{"formula": "monoclinic HfO2", "sg": "P21/c", "case": "S on O's site next to a vacancy of O, on the O site with 3 Hf neighbours at a mean 2.08 Å and the O site with 3 Hf neighbours at a mean 2.08 Å, net spin 1 μB at charge +3 and 0 μB at charge +2, in a metastable form at charge +3", "xc": "DD-r²SCAN", "remark": "it has rearranged away from the named sites; one charge is never the lowest (negative U); such values missed their lab check", "spectral width of the emission at T = 0 K (e⁻ capture, initial q = +3) [eV]": 0.54}
{"formula": "4H-carborundum", "case": "Ru_i center, net spin 0 μB at charge 0 and 1 μB at charge -1", "xc": "r²SCAN", "remark": "one charge is never the lowest (negative U); such values missed their lab check", "full width at half maximum of the emission band at 0 K for hole capture at charge -1 [eV]": 0.26}
{"formula": "alpha-aluminium oxide", "sg": "R-3c", "case": "vanadium on the Al site, net spin 0 μB at charge +2 and 1 μB at charge +1", "xc": "HISS", "remark": "such values missed their lab check", "spectral width of the emission at T = 0 K (e⁻ capture, initial q = +2) [eV]": 0.82}
{"formula": "m-zirconium oxide", "case": "As_O center, on the O site with 3 Zr neighbours at a mean 2.09 Å, net spin 1 μB at charge 0 and 0 μB at charge -1", "xc": "DD-r²SCAN", "remark": "it has rearranged away from the named sites; one charge is never the lowest (negative U); such values missed their lab check", "spectral width of the emission at T = 0 K (e⁻ capture, initial q = 0) [eV]": 0.50}
{"formula": "diamond cubic Si", "sg": "Fd-3m", "case": "Ga on Si's site next to interstitial Fe, net spin 4 μB at charge +1 and 3 μB at charge 0", "xc": "DD-r²SCAN", "remark": "such values missed their lab check", "spectral width of the emission at T = 0 K (e⁻ capture, initial q = +1) [eV]": 0.09}